DFT-PBEsol predicts that aluminum replacing magnesium (Al(Mg)) in Ni3Mg3As4 in R3m (site fraction 1/9) has a lattice constant a of 8.003 Å, a lattice constant c of 9.783 Å, a mean distance from the doped site to its 8 nearest neighbours of 2.685 Å and a change in volume per atom of -0.538 %.
HSE06@PBE gives the (110) zinc-blende Si0.5Ge0.5 surface (15.7 Å thick hydrogen-passivated film) a calculated band gap of 1.44 eV. In the lab, Si0.5Ge0.5 (alloy, amorphous) shows an optical gap of 1.43 eV (film, hydrogenated a-Si,Ge:H, about 50 at.% Ge, magnetron sputtered, Tauc plot).
DFT-r2SCAN predicts that the (100) ZrLuSb surface in I4/mmm (film thickness 4.3 Å) has a density of states within about 0.2 eV of the Fermi level of 1.444 states/eV per atom.
DFT-PBE gives TiTaAl6 in P4/mmm a density of states within about 0.4 eV of the Fermi level of 0.310 states/eV per atom.
DFT-PBE predicts that ordered Ga0.8Al0.2As in Cm has a lattice constant a of 13.51 Å, a lattice constant b of 4.079 Å and a lattice constant c of 9.975 Å.
DFT-PBEsol gives the (010) surface of Ag2CuSn in P21/m (4.5 Å film) a density of states within about 0.2 eV of the Fermi level of 0.433 states/eV per atom.
DFT-PBE predicts that BaSrTi2O6 in P4/mmm has a mean electronic relative permittivity of 6.554 and a long-wavelength refractive index (mean over directions) of 2.560. Measurements on Ba0.5Sr0.5TiO3 (alloy, Pm-3m) find an electronic permittivity of 5.37 (298 K, square of refractive index, film deposited at 0% OMR, refractive index squared) and a refractive index of 1.97 (film, at 800 nm).
DFT-PBE predicts that Al substituting for Ge (site 1 of 3) in SnGe3Si2N8 in Pm (1 in 6) has a substitution energy of -1.30 eV.
DFT-PBEsol predicts that InGaAsSb in P3m1 has a volume of 28.3 Å³/atom.
rVV10 gives ordered Sn0.75Ge0.25I2 in R-3m a density of 4.936 g/cm³, a mean distance to the nearest neighbour of 3.143 Å, a lattice constant a of 8.950 Å, a lattice constant c of 21.01 Å, a mean distance from Ge to its 6 nearest neighbours of 3.091 Å and a mean distance from Sn to its 6 nearest neighbours of 3.223 Å.
DFT-PBEsol predicts that a neutral indium-on-arsenic antisite (In(As)) in ordered InP0.5As0.5 in I-42d (supercell size: 32 atoms) has a mean outward shift of the defect site's first shell of neighbours of 0.135 Å and a largest shift of a host atom of 0.136 Å.
DFT-r2SCAN gives Ni7PtCo2Fe2 in Pmm2 (remark: doubtful: it includes the strain energy of another functional's geometry) a formation energy of -0.09 eV/atom.
PET-MAD-S 1.6+D3(BJ) (machine-learned potential) predicts that a two-dimensional structure of WSSe in P-3m1 (3-layer) has a cleavage energy of 0.50 J/m2.
DFT-PBE gives N substituting for O (3-fold site) in MgTiO3 in C2/m (1 in 18) a calculated widest gap near the Fermi level of 1.357 eV and a calculated gap between filled and empty levels of 0.863 eV. In experiments on undoped MgTiO3 (geikielite, R-3), the band gap is 3.7 eV.
PBEsol+D3(BJ) gives thallium replacing zinc (Tl(Zn)) (site 1 of 3) in AlInZn3O6 in R3m (site fraction 1/12) (remark: doubtful) a net spin moment of the cell of 0.113 μB and a largest spin moment on one atom of 0.018 μB.
DFT-r2SCAN predicts that nickel replacing iron (Ni(Fe)) (4-fold site) in Ag3Co3Fe2 in P4mm (25% Ni doping) has a density of states within about 0.4 eV of the Fermi level of 0.682 states/eV per atom, a spin polarisation near the Fermi level of -60.21 %, a net spin moment of the cell of 20.53 μB and a largest spin moment on one atom of 3.120 μB.
WC gives the (110) surface of InBi in F-43m (9.7 Å film) an ionization energy of 4.00 eV.
DFT (LDA) predicts that Sn3Ge2C3 in Cmm2 has a density of states within about 0.4 eV of the Fermi level of 0.319 states/eV per atom.
DFT (LDA) gives Ni6PtFe in Fm-3m (remark: doubtful: it includes the strain energy of another functional's geometry) a formation energy of -0.03 eV/atom.
DFT (LDA) predicts that the (0001) corundum-type Ti2O3 surface (film thickness 7.0 Å) has a work function of 2.76 eV. When Ti2O3 (R-3c) is measured, the work function is 3.9 eV (single crystal, (10-12) face, UHV cleaved).
DFT-PBE predicts that Al3GaSc2N6 in C2/m has a volume of 9.7 Å³/atom.
r²SCAN+rVV10 predicts that a two-dimensional structure of SnHfSe4 in P2/m (1-layer-thick film) has a work function of 6.16 eV.
DFT-PBEsol gives the (101) tetragonal ZrO2 surface (film thickness 5.9 Å) an electron affinity of 3.05 eV. As measured, ZrO2 (phase not stated) has an electron affinity of 2.4 eV.
DFT (LDA) predicts that the (11-20) surface of alpha-Ti in P63/mmc (4.3 Å film) has a density of states within about 0.2 eV of the Fermi level of 1.909 states/eV per atom.